Computed values

Task: estimate the r2SCAN meta-GGA result for HfZr2TiO8 (C222, #21) (-2% uniaxial strain along [100]).
Answer: conduction-band effective mass 0.95 mₑ